crystal & case & theory & remark & result \\
\hline
reaction Ru(C6H6)(tmm)* → Ru(C6H6)* + tmm* on Ru(0001) & tmm: trimethylenemethane & optB88-vdW//rev-vdW-DF2 & this method puts whole depositions too far uphill & reaction energy at infinite separation of the adsorbed species -2.84 eV \\
Si$_{0.5}$Ge$_{0.5}$(100)-(2×1) slab with every dimer atom bonded to a single F & etch step H(g) → H (on the site's own Si), with the surface's Ge-Si parted (the first reaction of H• near the Si-Ge dimer bond of (*Ge)2(*GeF)SiF), at a site where one Si atom starts bonded to F at 1.59, Ge at 2.38, Ge at 2.39, Ge at 2.46 Å, 1.22 nm² cell & r²SCAN+rVV10 & not checked against measurements; its electronic state is in doubt; one random arrangement of the alloy & energy of reaction, separated reactants to product -1.33 eV \\
surface reaction Si$_2$H$_6$* → SiH$_3$SiH$_2$* + H* on the Si-terminated PtSi(011) surface (axes b < a < c) & - & RPBE//rev-vdW-DF2 & not checked against measurements & reaction energy at infinite separation of the adsorbed species -1.36 eV \\
Br atom transfer from adsorbed SiBrCl$_2$ to the Si-terminated (112) surface of tetragonal MoSi$_2$, leaving SiCl$_2$* & - & optB88-vdW//rev-vdW-DF2 & not checked against measurements & reaction energy at infinite separation of the adsorbed species -0.30 eV \\
bare Mo(110) & reaction F* + H* → HF (ligand's removal by adsorbed hydrogen; following HF → F* + H*), 1.12 nm² cell & rev-vdW-DF2//r²SCAN+rVV10 & not checked against measurements & energy change of reaction, final state = separated products 2.00 eV; energy of reaction to the adsorbed products (desorption not included) 1.69 eV; ΔE$_{des}$ of the gaseous product 0.31 eV \\
m-ZrO$_2$($\bar{1}$11) hydroxylated with 4.5 bridging OH nm⁻² & reaction MoCl5 → MoCl4* + Cl* at a full inhibitor layer of aniline (bound by aniline + OH* → C6H6N* + H2O; 2.3 per nm²), 1.33 nm² cell & rev-vdW-DF2//r²SCAN+rVV10 & not checked against measurements; other bonds change too & reaction energy from the separated reactants to the adsorbed products -1.55 eV \\
amorphous Al$_2$O$_3$ with 7.2 OH/nm² & reaction O-H* + BuCCH → O-(BuCCH·H)* (BuCCH = 1-hexyne), 1.11 nm² cell & ωB97M-V//r²SCAN+rVV10 & not checked against measurements; includes a surface proton's move; one patch of a glass that a learned potential made; other bonds change too; the slab has a lower form & reaction energy from the separated reactants to the adsorbed products -0.78 eV \\
reaction cyclo[CCCHCHCHCH]* → cyclo[CCCCHCHCH]* + H* on Al-terminated Al$_3$Ti(110) & - & r²SCAN+rVV10//rev-vdW-DF2 & not checked against measurements & reaction energy at infinite separation of the adsorbed species 0.51 eV \\
otherwise H-terminated Si(001)-(2×1) & reaction SnH2* → Sn* + H2(g) (elimination from an adsorbed fragment; the group's H leaves with one of its own H atoms) bridging neighbouring atoms of two dimers in one row (Si and Si), 2.36 nm² cell & RPBE//r²SCAN+rVV10 & not checked against measurements & energy of reaction including desorption of the gaseous product -0.01 eV; reaction energy (to the adsorbed products, before desorption) 0.36 eV \\
the reaction cyclo[CH2CH2CH2CH2CH2]* → cyclo[CH2CH2CH2CH2CH]* + H* on Rh(211) & - & optB88-vdW//rev-vdW-DF2 & not checked against measurements & reaction energy at infinite separation of the adsorbed species -0.25 eV \\
α-cristobalite SiO$_2$(101) surface with a single-silanol density of 4.9 nm⁻² & reaction O-Zr(NMe2)3* → O-Zr(NMe2)(NMeCH2)* + HNMe2 (hydrogen transfer between ligands; following O-H* + Zr(NMe2)4 → O-Zr(NMe2)3* + HNMe2; the grafted Zr is bonded to one O and one OH of the surface), 1.63 nm² cell & rev-vdW-DF2//r²SCAN+rVV10 & not checked against measurements; other bonds change too & energy change of reaction, final state = separated products 0.94 eV; energy of reaction to the adsorbed products (desorption not included) 0.32 eV; ΔE$_{des}$ of the gaseous product 0.62 eV \\
dissociation step *Co(CH$_2$CHCH)(CO)$_3$ → *Co(CO)$_3$ + *CH$_2$CHCH on the (100) facet of CoSi terminated by both Co and Si & - & rev-vdW-DF2 & this method puts whole depositions too far uphill & reaction energy at infinite separation of the adsorbed species -0.88 eV \\